Formula & Symmetry & System & Theory & Remark & Result & experiment \\
\hline
tetragonal BaPbSn₂O₆ & P4/mmm, no. 123 & -0.8% [110] uniaxial strain & r2SCAN & - & unit-cell parameter a 4.098 Å; c 8.227 Å; crystal density 8.151 g/cm^3; mean nearest-neighbor separation 2.215 Å; minimum first-shell distance around O 2.037 Å; d_max from O to its first coordination shell 2.076 Å & - \\
cubic Sr₂HfGeO₆ & Fm-3m, no. 225 & - & r2SCAN & - & ε(0) 25.9 & - \\
Pd6GeSi2 & P-6 & -1% uniaxial strain along [0001] & SCAN & - & V/N 14.2 A^3/atom & - \\
cubic strontium stannate & - & - & PBEsol & without LO-TO splitting & highest Γ-point phonon frequency 691 cm^-1 & - \\
monoclinic YScAl₂O₆ & P2₁/c, no. 14 & - & PBEsol & without LO-TO splitting & highest Γ-point phonon frequency 814 cm^-1 & - \\
zinc silicate-II & - & +1.2% [001] uniaxial strain & rigid-ion Morse (force field) & - & E(ε) − E(0) 0.358 meV/atom; uniaxial stress σ (positive in tension) 0.847 GPa & - \\
monoclinic InB₄Sb₅ & Cm, no. 8 & - & MS2 & - & DOS within ~0.2 eV of E_F 0.082 states/eV per atom & - \\
monoclinic MnHgSe₂ & Cm, no. 8 & +3% [001] uniaxial strain & PBE & - & d_max from Mn to its first coordination shell 2.580 Å; mean strain normal to the load axis -1.056 % & - \\
TaNbAsP & Imm2 & +3% uniaxial strain along [100] & PBE & doubtful: the k-mesh, or the interpolation on it, may be too coarse & DOS within ~0.2 eV of E_F 0.159 states/eV per atom; average Fermi velocity 3.171 10⁵ m/s & - \\
In2AlSb3 & P3m1 & - & PBEsol & - & elastic stiffness constant C44 20.42 GPa; Poisson's ratio (Voigt–Reuss–Hill average) 0.285; Vickers hardness predicted by an empirical model 3.496 GPa; polycrystalline longitudinal elastic wave velocity v_l 3.832 km/s; transverse acoustic velocity v_T in polycrystalline form 2.100 km/s; Debye characteristic temperature from elastic data 217.8 K & - \\
hexagonal PbZnSSe & P-6m2, no. 187 & - & PBE0 & - & calculated minimum direct energy gap 2.025 eV & - \\
cubic barium titanate & - & Imma input cell, applied pressure 4 GPa & PBEsol & - & Hill-averaged shear modulus G_H 124.3 GPa; Hill Young's modulus E_H 308.4 GPa; elastic stiffness constant C11 351.5 GPa; elastic stiffness constant C12 121.5 GPa; elastic stiffness constant C44 130.9 GPa; enthalpy relative to the Pm-3m phase -0.08 meV/atom & BaTiO3 (cubic, Pm-3m) at ambient pressure: Young's modulus 120 GPa (ceramic, above Tc), C11 214 GPa, C12 140 GPa, C44 108 GPa (single crystal, paraelectric phase); BaTiO3 (tetragonal, P4mm) at ambient pressure: shear modulus 67 GPa (293 K, polycrystal average from single-crystal data) \\
tetragonal TiNi (nitinol) & P4/nmm, no. 129 & - & PBEsol & - & formation enthalpy -0.31 eV per atom & TiNi (phase not stated): formation enthalpy -67 kJ/mol (298 K) \\
rhombohedral Sc₂GaAlO₆ & R3, no. 146 & (0001) biaxial strain, ε = +3% & GW (G₀W₀@PBE) & - & calculated minimum direct energy gap 6.085 eV & - \\
tetragonal Li₆O₂ClBr & P4/mmm, no. 123 & - & MACE-MPA-0 (machine-learned potential) & - & Hill-averaged shear modulus G_H 39.82 GPa; Hill Young's modulus E_H 96.99 GPa; elastic stiffness constant C11 99.30 GPa; elastic stiffness constant C12 37.42 GPa; elastic stiffness constant C13 36.25 GPa; elastic stiffness constant C33 97.62 GPa & - \\
trigonal YLuO₃ & P3m1, no. 156 & (0001) biaxial strain, ε = +3.6% & PBE & - & lowest Γ-point phonon frequency excluding acoustic modes (imaginary reported as negative) 114.1 cm^-1; mean electronic dielectric constant ε_∞ 4.408; n_∞ (orientational average) 2.100; birefringence (n_e − n_o) -0.009 & - \\
rhombohedral SnSiO₄ & R-3m, no. 166 & - & r2SCAN & - & unit-cell parameter a 5.741 Å; c 28.09 Å; crystal density 2.619 g/cm^3; mean nearest-neighbor separation 1.682 Å & - \\
PtSe₂ (platinum diselenide) & - & isolated sheet, uniaxial ΔL/L_0 = +1% along the in-plane direction orthogonal to a shortest lattice vector & GFN1-xTB (tight binding) & - & calculated minimum direct energy gap 1.229 eV & - \\
monoclinic InCuBr₃ & P2₁/c, no. 14 & - & LDA & - & calculated band gap 0.00 eV & - \\
high quartz (silica) & - & (0001) biaxial strain, ε = +1% & PBE+D3(BJ) & doubtful & hole conductivity effective mass (directional harmonic mean) 3.158 m_e & - \\
hexagonal HfZr₅N₆ & P-6m2, no. 187 & - & PBEsol & - & unit-cell parameter a 3.156 Å; c 16.30 Å; crystal density 8.489 g/cm^3; mean nearest-neighbor separation 2.269 Å; minimum first-shell distance around Zr 2.272 Å; d_max from Zr to its first coordination shell 2.283 Å & - \\
MgGe2O3 & P4mm & - & rev-vdW-DF2 & - & formation enthalpy -1.61 eV per atom & - \\
hexagonal GeS (germanium monosulfide) & P6₃/mmc, no. 194 & - & optB88-vdW & doubtful: it includes the strain energy of another functional's geometry & formation enthalpy -0.29 eV per atom & GeS (Pnma): formation enthalpy -69 kJ/mol (298 K) \\
tetragonal Mn₂FeNi & P4/mmm, no. 123 & - & PBEsol & - & density of states at the Fermi energy 0.993 states/eV per atom; average Fermi velocity 2.311 10⁵ m/s; spin polarization near the Fermi level 30.49 %; largest local spin magnetic moment μ_spin 2.709 μB & - \\